First-principles data

According to MACE-MPA-0 (machine-learned potential), LiAgTe (space group Cmme) (remark: without LO-TO splitting) has a highest Γ-point phonon frequency of 311 cm-1. At the DFT-r2SCAN level, Cu2TiTe3 (space group Imm2) (remark: without LO-TO splitting) shows a highest Γ-point phonon frequency of 280 cm-1. According to DFT-PBEsol, CaCd2ZnSe4 (space group R3m) (at 1 GPa) (remark: without LO-TO splitting) has a highest Γ-point phonon frequency of 261 cm-1. At the DFT-PBEsol level, SrGeTeO6 (space group P312) (remark: without LO-TO splitting) shows a highest Γ-point phonon frequency of 686 cm-1.